{"compound": "Al on N's site in a stack of amorphous Ta2O5 between TiN(001) electrodes with 5.2 more O per nm²", "system": "1.5 Å from the electrode's outer plane at interface 1, at a site bonded to 5 Ti, 8.6×10¹³ per cm²", "method": "hybrid DFT (HSE06)", "remark": "one site in one model; the defect moves or rebonds away from this site; includes a wider rearrangement of the stack; only its sign was checked against measurements", "change in electron barrier height, ΔΦB,n (positive = higher EWF) [eV]": -0.57}